rev-vdW-DF2 predicts that the H in-diffusion saddle point at the (10-10)-oriented Ru surface (the most weakly bound atom of an adsorbed layer of 14.4 H atoms/nm² (10 per cell), with the others left on the surface, between its most stable site on the surface and that up to 2.15 Å deep) (remark: the saddle leads to a state with another adatom moved) has a height h of H above the top atoms of the bare surface of -0.49 Å, a shortest H–Ru distance of 1.67 Å, a nearest-neighbor H–H distance between this atom and the rest of the layer of 2.23 Å and a partial charge on H from Bader analysis of -0.19 e.